DFT (PBEsol) predicts that PbPtSr (P2₁3) has an E_form of -0.55 eV atom⁻¹.
HSE06 hybrid DFT gives HgCdPb₂Se₄ (P3m1) a theoretical band-gap energy of 1.09 eV.